Compound & Symmetry & Case & Functional & Remark & Result \\
\hline
B1 Pt2 & P6$_{3}$/mmc, no. 194 & - & PBE0 & - & energy of formation -0.25 eV/atom \\
B2 Co1 N2 Rh1 Y2 & P$\bar{4}$m2, no. 115 & - & r2SCAN + spin-orbit coupling & - & orbital moments (spins along c, Co) 0.010 μB \\
Ba6Au2Ga & Fmmm & - & r2SCAN+rVV10 & - & energy above hull 0.0 meV/atom; cohesive energy 3.14 eV/atom; states at Fermi level 0.73 per eV per atom; unenhanced Sommerfeld coefficient 15.48 mJ/(mol K²); density 5.70 g/cm³; formation energy with spin-orbit coupling -0.463 eV/atom \\
Pt2 Ta3 V3 & R32, no. 155 & - & r²SCAN & - & field gradient Vzz (Pt) 0.71 ×10²¹ V/m²; field gradient's asymmetry (Pt) 0.39 \\
6H-perovskite Ba$_{3}$YRu$_{2}$O$_{9}$ & - & - & r2SCAN + spin-orbit coupling & - & orbital moments (spins along c, Ru) -0.014 μB; orbital moments (spins along a, Ru) 0.017 μB \\
FeOsO4 & I41md & - & r2SCAN+U & - & rms displacement along one axis at 0 K (Fe) 0.039 Å; rms displacement along one axis at 0 K (Os) 0.025 Å; rms displacement along one axis at 0 K (O) 0.052 Å \\
Bi10Mo3O24 & C2 & C on O's site, site 4c at 0.18 0.14 0.84, in the growth that favours it most & r2SCAN with HSE06 band edges & further charges may be stable & formation energy with Fermi level at valence band top (charge +2) 0.21 eV \\
B1 Hf1 Ir1 Ru2 & P4/mmm, no. 123 & - & r²SCAN & - & field gradient Vzz (Hf) 0.55 ×10²¹ V/m²; quadrupole coupling size (Hf) 45.0 MHz; highest NQR line (Hf) 9.64 MHz; field gradient Vzz (Ru) 4.72 ×10²¹ V/m² \\
RbAtBr2 & R-3m & - & r2SCAN+rVV10 shifted to the HSE06 gap & - & Abbe number 14 \\
As3 Ba3 Sr2 & P6$_{3}$/mcm, no. 193 & - & r2SCAN+rVV10 & - & calculated least direct gap 0.78 eV \\
Ca1 Ir1 Zn1 & Imma, no. 74 & 193Ir Mössbauer spectrum & r²SCAN & - & quadrupole splitting (Ir) -4.91 mm/s; field gradient Vzz (Ir) -31.8 ×10²¹ V/m²; field gradient's asymmetry (Ir) 0.03 \\
Cu3 Sb1 Se3 & Pnma, no. 62 & Se$_{\mathrm{i}}$ & DD-RSH-CAM & - & transition level above valence band (0/-1) 0.51 eV; transition level below conduction band (0/-1) 1.07 eV \\